formula  case  method  remark  average anion displacement during polarization switching, measured against the cations [angstrom]  mean effective charge of an anion over its switching displacement [e]
polar orthorhombic (Pca21) HfO2 with La on 12.5% of the cation sites and Mo on 6.25% of the cation sites  stress-free, one quasi-random Hf26La4Mo2O64 cell, uniform polarization reversal with oxygen crossing the cation planes, through Pbcm  r²SCAN+rVV10  -  0.794  -2.04
In/Ta co-substituted Pca2₁ Hf0.5Zr0.5O2 (In on 6.25% of cation sites, Ta on 6.25% of cation sites)  zero external stress, single Hf14Zr14In2Ta2O64 SQS cell, concerted ferroelectric switching by O migration across the cation layers via Pbcm  r²SCAN+rVV10  -  0.695  -2.03
polar Pca2₁ HfO2 containing Lu on 6.25% of cation sites together with compensating O-site vacancies on 1.56% of O sites  unstressed, one Hf30Lu2O63 SQS, uniform polarization inversion, polar → tetragonal → reversed polar  r²SCAN+rVV10  the tetragonal structure is distorted  0.541  -1.95
polar orthorhombic (Pca21) ZrO2 with Al on 6.25% of the cation sites, Ce on 3.12% of the cation sites and compensating vacancies on 1.56% of the O sites  stress-free, one quasi-random Zr29Al2CeO63 cell, uniform polarization reversal with oxygen crossing the cation planes, through Pbcm  r²SCAN+rVV10  -  0.818  -2.03